DFT results

| formula | symmetry | case | functional | remark | result |
|---|---|---|---|---|---|
| N-site Pd substitutional in a freestanding hexagonal BN sheet | - | - | dielectric-dependent range-separated hybrid r2SCAN | the conduction band edge is a weakly bound state; such values missed their lab check | (0/+) level's depth below the conduction band minimum 4.13 eV; (-/0) level's depth below the conduction band minimum 1.37 eV |
| hydroxylated monoclinic HfO2(-111), with 2.3 terminal OH and 2.3 bridging OH per nm² | - | etch step *Hf + *OH + HF(g) + NH3(g) → *Hf-F + H2O(g) + NH3(g) (HF turning OH into H2O, with NH3 as the proton's relay), 1.31 nm² cell | r2SCAN+rVV10 | not checked against measurements; no saddle was found; the barrier from the intact adsorbed state is unknown | transition-state energy relative to the initial state of the path 0.00 eV; overall energy barrier, desorption included (largest energy rise from any state to any later state) 1.98 eV |
| N dopant at the O site of amorphous In-Ga-O with cation ratio In:Ga = 3:1 | - | Fermi level at the conduction band minimum, against ½N2 and ½O2 | HSE06 | a learned potential made the glass; not checked against measurements, and a related check on crystals missed | standard deviation of the defect formation energy across sites (q = +1) 0.38 eV; standard deviation of the defect formation energy across sites (q = -1) 0.33 eV |
| bare Mo(110) versus amorphous Si3N4 with 4.3 NH2 and 4.3 NH per nm² | - | initial uptake of MoOF4 after the inhibitor (dimethylamino)trimethylsilane (100 Pa; a layer with a one-molecule gap in each cell wherever it stays), precursor at 10 Pa | transition-state theory on optB88-vdW//r2SCAN+rVV10 (no better than guessing on published processes) | r2SCAN+rVV10 missed its lab check on sticking probabilities; first steps on ideal surfaces, not a film's selectivity; one patch of a glass that a learned potential made; the slab has a lower form; this approach missed its lab check on selectivity; uptake on Mo(110) may be too high | log10(R_Mo(110)/R_Si3N4) for uptake at 250 °C 0.0; log10(R_Mo(110)/R_Si3N4) for uptake at 400 °C 0.0; log10(R_Mo(110)/R_Si3N4) for uptake at 550 °C 0.0 |
| a-HfSiO4 | - | one N2 molecule, at one cell's lowest site, centred 2.97 Å from the nearest atom of the undisturbed glass, closest contact N to Hf 2.65 Å | r2SCAN+rVV10 | not checked against measurements; a learned potential made the glass | energy of solution from the gas phase (negative if energetically favourable) -0.38 eV; ΔZPE of dissolution 0.04 eV |
| amorphous InGaZnO4 | - | O atom (bonded to 1 In, 2 Ga and 1 Zn; 2.70 Å from the defect) at an O vacancy holding two H (charge 0; as two H on metals; the missing O was bonded to 1 In, 1 Ga and 1 Zn; nearest metals Ga at 1.9 Å, Zn at 2.3 Å, In at 2.5 Å, Ga at 2.8 Å and Ga at 3.1 Å) | r²SCAN | not checked against measurements; a learned potential made the glass; includes a lasting rearrangement of the glass; with the core hole its sign may differ | initial-state chemical shift of the O 1s binding energy from its mean in the defect-free film 0.27 eV; change in the atom's initial-state O 1s binding energy on introducing the defect 0.32 eV |
| a-InGaZnO (In:Ga:Zn = 5:1:3) | - | O atom (bonded to 3 In; 3.06 Å from the defect) at interstitial H (charge +1; as a hydroxyl; nearest metals In at 2.5 Å, In at 2.7 Å, Zn at 2.8 Å, In at 2.9 Å and In at 3.0 Å) | r²SCAN | not checked against measurements; a learned potential made the glass; without the cell's charged background, about 0.2 eV higher per unit of positive charge; with the core hole its sign may differ | initial-state chemical shift of the O 1s binding energy from its mean in the defect-free film 0.00 eV; change in the atom's initial-state O 1s binding energy on introducing the defect 0.04 eV |
| AlZr3 | No. 221 | Al self-interstitial (Al_{i}) | PBEsol + transition-state theory with r2SCAN vibrations | the same calculation in r2SCAN missed its lab check on diffusion in compounds; the barrier is too low for transition-state theory | log₁₀ of the defect's own diffusivity (cm²/s, not multiplied by defect concentration) at 300 °C -3.8 |
| polar dissociation of an isolated ZnH(SH) molecule to ZnH⁺ and SH⁻ by electron impact | - | - | r2SCAN-D4//ωB97X-D3(BJ) | not checked against measurements | 0 K thermochemical threshold energy 9.50 eV |
| bare β-Si3N4 (0001) surface | - | surface N atom (bonded to 2 Si, and to C of the adsorbate; 0.4 Å below the adsorbate-free surface's top heavy atom) beside intact adsorbed acetylacetone (enol), coverage 0.67 per nm² | PBEsol ΔSCF on r2SCAN+rVV10 geometries | its lab check passed, but had no case like this; the surface is metastable, as it has a lower form; at best metastable, as a reacted form is lower | binding energy Eb of the nitrogen 1s level with respect to the vacuum level of the surface without adsorbates (calibrated to one measured line) 403.52 eV; N 1s binding energy shift relative to the substrate peak 0.71 eV |
| the gas-phase reaction TaCl5 + H2O → TaCl4(OH) + HCl | - | - | ωB97M-V//PBE0-D3(BJ) | not checked against measurements; the barrier from the reactants' complex may be much higher | single-step enthalpy barrier at 298 K from separated reactants 5.1 kJ mol⁻¹; activation Gibbs energy ΔG‡ at 298 K and 1 bar for a single step, with separated reactants as the zero of energy 47 kJ mol⁻¹; activation Gibbs energy ΔG‡ at 500 K and 1 bar for a single step, with separated reactants as the zero of energy 75 kJ mol⁻¹; activation Gibbs energy ΔG‡ at 700 K and 1 bar for a single step, with separated reactants as the zero of energy 103 kJ mol⁻¹ |
| fcc Cu(111) / Al-terminated Cmmm Al2Ti(001) junction | - | listed from the bottom up, matched at 18:4 surface cells, strained by up to 2.5%, each crystal's close-packed rows turned from the last one's by 2° | r2SCAN + Landauer transport | this method missed its lab check on sharp joins of pure metals; an idealized interface | areal resistance 4.35 fΩ m²; ⟨R⟩ for electrons impinging from the bottom Cu lead 85.8 %; mean R for electrons entering the interface from the upper Al2Ti 53.0 %; areal Landauer conductance 0.1593 ×10¹⁵ S/m² |